Calculated properties

reaction Ti(CH3CH(CH3)O)* → Ti(CH3C(CH3)O)* + H* on Al-terminated γ-TiAl(110)
functional: rev-vdW-DF2
remark: this method puts whole depositions too far uphill
reaction energy (each species adsorbed separately): -0.02 eV

alpha-Al<sub>2</sub>O<sub>3</sub> [R-3c, no. 167], point defect Si<sub>Al</sub>, charge 0, spin 1/2, about C3 symmetry, nucleus: O with 1 Si at 1.73 Å and 3 Al at 1.88 to 2.10 Å, 1.73 Å from the atom with the most spin, mean of 3 alike
functional: HSE06
remark: this charge is never the stable one
principal ¹⁷O hyperfine value (smallest in size): -86.2 MHz
principal ¹⁷O hyperfine value (middle in size): -86.6 MHz
principal ¹⁷O hyperfine value (largest in size): -109 MHz
core-polarization part of the isotropic ¹⁷O hyperfine coupling: 4.13 MHz

the aqueous cleavage of the Si-Si bond of Si(SiH3)3-SiH3 (a cluster model of silicon) by water, 3 further explicit waters, in pure water, an alternative to the lowest path found, direct path with no adduct
functional: ωB97M-V/C-PCM//B3LYP-D4
remark: this method missed its lab check
Gibbs energy barrier at 25 °C (largest rise from the reactants or any minimum reached first): 171.0 kJ/mol

Ru–ligand bond scission in Ru(CH<sub>3</sub>CH(CH<sub>2</sub>)CH<sub>3</sub>)Cl(CO)<sub>3</sub>* giving RuCl(CO)<sub>3</sub>* + CH<sub>3</sub>CH(CH<sub>2</sub>)CH<sub>3</sub>* over Al-terminated RuAl(100)
functional: rev-vdW-DF2
remark: this method missed its lab check
activation barrier from the adsorbed reactant: 0.51 eV

Si vacancy near the interface of SiO2 on Si(001) under 1.5% biaxial compression, 2.1 Å on the Si side of interface 1, site bonded to 4 Si atoms
functional: HISS
remark: one site in one model; not converged with the cell's size; the same calculation in HSE06 missed its lab check
effective correlation energy U (charge +1): 0.79 eV

baddeleyite-type HfO<sub>2</sub>, point defect B<sub>Hf</sub>, charge +1, spin 1, about C1 symmetry, nucleus: O with 3 Hf at 2.21 to 2.28 Å and 2 O at 2.51 to 2.53 Å, with the most spin
functional: r2SCAN on HSE06 geometries
remark: a lower, rearranged state exists
quadrupole coupling eQVzz/h of ¹⁷O: -12.5 MHz
net spin on the atom (in its Voronoi cell): 0.744 electrons

TiN(100) (clean surface), reaction aniline → NHPh* + H* (by N-H scission, with the H going to the surface's N), A = 1.16 nm², P = 10 Pa
functional: transition-state theory on r2SCAN+rVV10
remark: this method missed its lab check on sticking probabilities; the product can fall back, so it assumes a further step that takes 1 s; with estimated vibrations
log10 of the net rate per site in s⁻¹, ignoring competing reactions (150 °C): -6.8
log10 of the net rate per site in s⁻¹, ignoring competing reactions (250 °C): -6.9
log10 of the net rate per site in s⁻¹, ignoring competing reactions (350 °C): -8.0
log10 of the net rate per site in s⁻¹, ignoring competing reactions (450 °C): -8.8

second transition state in the aqueous cleavage of the Si-N bond of Si(NHSiH3)(OSiH3)(OH)-NHSiH3 (a cluster model of silicon oxynitride) by HF with H3O⁺, 3 further explicit waters, etchant at 1 mol/L, its parts already together, associative path; at this point: H transfer
functional: B3LYP-D4/C-PCM
Si-N distance (bond to the leaving group): 1.798 Å
magnitude of the imaginary frequency: 966 cm-1

gas-phase reaction Si(OMe)3(StBu) → Si(OMe)3 + StBu
functional: a collision-limit estimate on ωB97M-V//PBE0-D3(BJ)
remark: not checked against measurements
log10 of an upper bound on the high-pressure rate constant in s⁻¹ (200 °C): -24.4
log10 of an upper bound on the high-pressure rate constant in s⁻¹ (300 °C): -16.6
log10 of an upper bound on the high-pressure rate constant in s⁻¹ (400 °C): -11.2

a-Si<sub>3</sub>N<sub>4</sub> with an areal density of 4.3 per nm² for NH<sub>2</sub> and 4.3 per nm² for NH, bis(dimethylamino)dimethylsilane adsorbed, in-plane cell area 1.16 nm²
functional: optB88-vdW//r2SCAN+rVV10
remark: not checked against measurements; one patch of a glass that a learned potential made; the slab has a lower form
molecular adsorption energy (negative if bound): -0.92 eV

Σ9 (110)/(-7-78)[1-10] asymmetric tilt grain boundary in bcc Ta
functional: GGA-PBEsol
remark: not checked against measurements; may depend on the cell's size
work of separation: 4.16 J/m²

non-crystalline In–Ga–Zn oxide with [In]:[Ga]:[Zn] = 1:3:6, In atom (neighbours O at 2.06, 2.14, 2.16, 2.18 and 2.25 Å; nearest metal Zn at 3.04 Å; 5.19 Å from the defect) at an O vacancy holding one H (charge 0; as H on metal; the missing O was bonded to 1 Ga and 3 Zn; nearest metals Zn at 1.6 Å, Zn at 1.7 Å, Zn at 1.8 Å, Zn at 3.5 Å and Zn at 3.5 Å)
functional: HSE06 on r2SCAN geometries
remark: a learned potential made the glass; this form is never the stable one in HSE06
net s spin on the atom (in its PAW sphere): 0.001 electrons
net p spin on the atom (in its PAW sphere): 0.001 electrons
net d spin on the atom (in its PAW sphere): 0.001 electrons

CNH<sub>2</sub>* → NH<sub>2</sub>* + C* on Al/Co-terminated CoAl(110)
functional: rev-vdW-DF2
remark: not checked against measurements
reaction energy (each species adsorbed separately): 0.42 eV

dried a-SiO<sub>2</sub> with strained, exposed Si sites and 1.4 free OH/nm², reaction SiH3Cl → SiH3* + Cl*, A = 1.45 nm², P = 10 Pa
functional: transition-state theory on ωB97M-V//r2SCAN+rVV10
remark: r2SCAN+rVV10 missed its lab check on sticking probabilities; one patch of a glass that a learned potential made; the slab has a lower form
log10 of the net rate per site in s⁻¹, ignoring competing reactions (150 °C): -2.3
log10 of the net rate per site in s⁻¹, ignoring competing reactions (250 °C): -1.8
log10 of the net rate per site in s⁻¹, ignoring competing reactions (350 °C): -1.4
log10 of the net rate per site in s⁻¹, ignoring competing reactions (450 °C): -1.1

the reaction B2* → 2 B* on Si-terminated CoSi2(111)
functional: rev-vdW-DF2
remark: not checked against measurements
reaction energy (each species adsorbed separately): 0.85 eV

charge-compensated Mg-doped tetragonal ZrO<sub>2</sub> (P42/nmc) with Mg on 6.25% of cation sites and vacancies on 3.12% of O sites, in-plane lattice fixed to the polar phase's (001) plane at -2% biaxial strain, most stable orientation of this phase, one Zr<sub>30</sub>Mg<sub>2</sub>O<sub>62</sub> special quasirandom structure
functional: r2SCAN+rVV10
density: 5.936 g/cm³
effective polar phonon frequency: 228 cm-1

wurtzite Zn<sub>0.67</sub>Mg<sub>0.33</sub>O(0001) film sandwiched between two Al(111) electrodes under short-circuit boundary conditions, 8 cation planes thick, ordered alloy with zigzag chains of the rarer cation, fcc Al strained to fit the film, single domain
functional: r2SCAN+rVV10
remark: not checked against measurements; an electrode reconstructed; an interface reacted; carriers spilled into the film in r2SCAN+rVV10, so barriers and fields reflect a pinned band edge, not the interface
out-of-plane polarization in the film's middle as a share of the bulk's: 100 %

gas-phase dissociation Ru(allyl)Cl(CO)2 → Ru(allyl)Cl(CO) + CO
functional: ωB97M-V//ωB97X-D3(BJ)
remark: not checked against measurements
bond dissociation energy at 0 K: 1.09 eV

clean Si(001)-2×1, strained by −1.5% in its plane, reaction Ga (second layer) + Si (top layer) → Ga (top layer) + Si (second layer) (direct exchange between the top two layers; the two bonded atoms swap places directly, with no adatom or vacancy to help), 2.29 nm² cell
functional: rev-vdW-DF2//r2SCAN+rVV10
remark: not checked against measurements
reaction energy: -0.51 eV
reaction energy (to the product, at the best site found): -0.61 eV

non-crystalline In–Ga–Zn oxide with [In]:[Ga]:[Zn] = 4:1:1, In atom (bonded to 5 O and 1 H; to 5 O without the defect; 2.04 Å from the defect) at interstitial H (charge -1; as H on metal; nearest metals In at 1.9 Å, Zn at 2.0 Å, In at 2.0 Å, Ga at 3.2 Å and In at 3.5 Å)
functional: LAK on r2SCAN geometries
remark: such values missed their lab check, which had only other elements; a learned potential made the glass; usually not the lowest form at this charge
quadrupole coupling C_Q of ¹¹⁵In: 120 MHz

amorphous In-Ga-Zn oxide (In:Ga:Zn = 1:1:4), O atom (bonded to 2 In and 2 Zn; to 1 In and 3 Zn without the defect; 2.70 Å from the defect) at an O vacancy (charge +2; the missing O was bonded to 2 In, 1 Ga and 1 Zn; nearest metals In at 1.9 Å, Zn at 2.0 Å, Ga at 2.4 Å, In at 2.6 Å and Zn at 3.2 Å)
functional: LAK on r2SCAN geometries
remark: such values missed their lab check; a learned potential made the glass; the sign means little, as η is near 1
quadrupole coupling C_Q of ¹⁷O: -2.39 MHz

otherwise H-covered 4H-SiC(000-1) with bilayer steps, reaction C2H2(g) → C2H2* (addition to dangling bonds; one C atom bonds to the bare site) at a bare Si atom at a step's edge, a neighbouring Si bears H, 2.62 nm² cell
functional: transition-state theory on ωB97M-V//r2SCAN+rVV10
remark: r2SCAN+rVV10 missed its lab check on barriers; a lower path may exist
log10 of the rate of crossing the barrier in s⁻¹ (from the gas at 1 Torr, per free site, 1100 °C): 4.2
log10 of the rate of crossing the barrier in s⁻¹ (from the gas at 1 Torr, per free site, 1350 °C): 4.3
log10 of the rate of crossing the barrier in s⁻¹ (from the gas at 1 Torr, per free site, 1600 °C): 4.3

orthorhombic GeSe, point defect P<sub>Ge</sub>
functional: DD-RSH-CAM
remark: this method missed its lab check
transition level above valence band (+1/-1): 0.87 eV
transition level below conduction band (+1/-1): 0.42 eV

N_O in a-InGaZnO<sub>4</sub> (cooling rate 270 K/ps)
functional: DD-PBE0
remark: a learned potential made the glass; not checked against measurements, and a related check on crystals missed; a single hole may be bound too weakly
standard deviation over sites of the transition level (+1/0): 0.39 eV
standard deviation over sites of the transition level (0/-1): 0.41 eV
standard deviation over sites of the transition level above valence band (+1/0): 0.39 eV
standard deviation over sites of the transition level above valence band (0/-1): 0.39 eV

N on C's site near the interface of SiO2 on 4H-SiC(11-20), 2.4 Å into the 4H-SiC from interface 1
functional: r²SCAN
remark: one site in one model; shallow levels aren't counted
stable charge with the Fermi level at the VBM of 4H-SiC: 1 e
stable charge with the Fermi level at the CBM of 4H-SiC: -1 e

Si on Te's site in free-standing monolayer 2H-MoTe2
functional: r2SCAN+rVV10
remark: a lower bound, as the guest's own compounds aren't counted; not checked against measurements
formation energy when neutral (Mo-rich, with Si from diamond-structure Si): 1.24 eV
formation energy when neutral (Te-rich, with Si from diamond-structure Si): 1.58 eV

SbCl⁻ + Cl dissociation channel of electron attachment to an isolated SbCl<sub>2</sub> molecule
functional: CCSD(T)//ωB97X-D3(BJ)
remark: not checked against measurements
thermochemical threshold energy at 0 K: 1.63 eV

amorphous In-Ga-Zn oxide (In:Ga:Zn = 10:1:1), In atom (bonded to 6 O; 2.88 Å from the defect) at interstitial H (charge -1; as H on metal; nearest metals In at 1.9 Å, In at 2.3 Å, In at 2.9 Å, Ga at 3.1 Å and Ga at 3.4 Å)
functional: HSE06 on r2SCAN geometries
remark: such values missed their lab check, which had only other elements; a learned potential made the glass; usually not the lowest form at this charge
quadrupole coupling C_Q of ¹¹⁵In: 223 MHz

gas-phase reaction CF3CHCHC(CF3)O → CF2CCHC(CF3)O + HF
functional: r2SCAN-D4//PBE0-D3(BJ)
remark: the same calculation in ωB97M-V missed its lab check on main-group barriers
activation enthalpy at 298 K (one step): 289.2 kJ/mol

AlHBr(a) → AlBr(a) + H(a) on Al<sub>3</sub>Sc(111)-Al/Sc
functional: rev-vdW-DF2
Al-H distance in the transition state (breaking bond): 2.28 Å
magnitude of the transition state's imaginary frequency (rigid slab): 479 cm-1
net Bader charge on the adsorbate in the transition state: -0.91 e
zero-point correction to the forward barrier: -0.06 eV

CH<sub>2</sub>CHCH<sub>2</sub>_ads on cobalt (0001)
functional: rev-vdW-DF2
remark: this method missed its lab check
formation energy (against CH4(g) and H2(g)): 1.89 eV

Si<sub>52</sub>N<sub>56</sub>H<sub>16</sub> supercell representing Si-rich amorphous SiN:H with 13 at% H, reaction Si-Si + H2O → Si-OH + H-Si of one molecule with one Si-Si bond, selected typical bond: 2.5 Å, target Si coordination: 3 N and 1 Si, leaving Si coordination: 3 N and 1 Si, angles to the bond at the leaving atom: 81°, 109°, 133°
functional: r2SCAN+rVV10
remark: not checked against measurements; the glass is a bond-switching model
energy of the molecule beside the bond before it reacts (relative to the free gas and the empty glass): -0.73 eV